According to r2SCAN meta-GGA, bulk GaN (P63mc) in which scandium occupies 2.78% of the gallium positions (impurity density 1.2×10²¹ cm⁻³) (ordered array of charge-neutral dopants, undoped r2SCAN cell parameters, dopant point group 3m) (remark: not checked against measurements) has an average Sc nearest-neighbor distance of 2.055 Å, a shortest Sc nearest-neighbor distance of 2.050 Å, a maximum Sc–ligand bond length of 2.071 Å, a Sc off-center displacement of 0.03 Å and an average distance from the original host atom to its nearest neighbors before substitution of 1.948 Å.